{"compound": "net reaction Ir(CH2CHCH2)(CO)3 (gas) + 3 O2 (gas) ⟶ Ir (solid) + 3 CO2 (gas) + 3 CO (gas) + 5/2 H2 (gas)", "method": "CCSD(T) with measured sublimation enthalpies", "Δ_rH(298 K) [eV]": -11.56}
{"compound": "reaction RuCl4(g) + 2 [Al(CH3)2Cl]2(g) → Ru(s) + 4 Al(CH3)Cl2(g) + 4 CH3(g)", "method": "ωB97M(2) with measured sublimation enthalpies", "remark": "the same calculation in ωB97M-V missed its lab check", "Δ_rH(298 K) [eV]": 2.88}
{"compound": "the reaction Mo(CO)6(g) + 3 H2O(g) → Mo(s) + 3 CO2(g) + 3 CO(g) + 3 H2(g)", "method": "ωB97M-V with measured sublimation enthalpies", "remark": "this method missed its lab check", "Δ_rH(298 K) [eV]": 0.93}
{"compound": "reaction Ni(CH2CHCH2)2(g) + H2(g) → Ni(s) + 2 CH3CHCH2(g)", "method": "ωB97M-V with measured sublimation enthalpies", "remark": "this method missed its lab check", "Δ_rH(298 K) [eV]": -2.30}
{"compound": "reaction Pt(CH3)2(cod)(g) + 10 H2O(g) → Pt(s) + 10 CO(g) + 19 H2(g)", "system": "cod: 1,5-cyclooctadiene", "method": "ωB97M-V with measured sublimation enthalpies", "remark": "this method missed its lab check", "Δ_rH(298 K) [eV]": 12.41}